CsMg$_4$Bi$_3$ (space group P4/mmm, No. 123) was studied in MACE-MPA-0 (machine-learned potential) (remark: without LO-TO splitting), where its maximum zone-center phonon frequency (no LO-TO splitting) equals 222 cm⁻¹. Within r2SCAN, GaSnSb (space group P$\bar{3}$m1, No. 164) (+3% strain along the [1$\bar{1}$00] axis, no transverse cell relaxation) is found to have a D(E) averaged from about 0.2 eV below to about 0.2 eV above E$_F$ of 0.025 states/eV per atom, a ΔE vs. the undeformed cell of 7.204 meV/atom and a uniaxial stress σ (positive in tension) of 2.376 GPa. AgBC$_4$P$_3$N (space group R3m, No. 160) was studied in r2SCAN, where its highest Gamma-point phonon wavenumber of the calculated cell equals 2302 cm⁻¹. RbScMgBr$_6$ (space group P312, No. 149) was studied in MACE-MPA-0 (machine-learned potential), where its elastic stiffness c44 equals 3.24 GPa, its ν (Hill average) equals 0.297, its longitudinal wave velocity of the polycrystalline aggregate equals 2.378 km s⁻¹, its S-wave velocity of the polycrystalline material equals 1.277 km s⁻¹ and its Debye temperature from elastic constants equals 126.9 K. Within HSE06, Fr2CuAgTiSe4 (space group C222) is found to have a calculated direct gap E$_g$,dir of 2.782 eV. NaSrAs (space group F$\bar{4}$3m, No. 216) was studied in PET-OMAD-S (machine-learned potential), where its lowest q = 0 optical phonon frequency ν$_{opt}$ (minus sign if imaginary) equals 146.9 cm⁻¹. Ag2Al2Se2TeS (space group P1) (at 4 GPa) was studied in PBEsol, where its static relative permittivity equals 10.3. Within PBEsol, WNb$_5$C$_6$ (space group P$\bar{6}$m2, No. 187) is found to have a formation energy of -0.21 eV/atom.